Within PBEsol, a sheet of InSe (+2.4% uniaxial strain in its plane, at right angles to a shortest lattice vector, other dimensions held) is found to have an E$_{vac}$ − E$_{CBM}$ of 4.7 eV.
Within r²SCAN, GaAl$_{2}$P$_{2}$As [Imm2, #44] (under +3% shear between [001] and [100]) is found to have an elastic strain energy of 3.903 meV per atom and a shear component of the stress tensor of 1.966 GPa.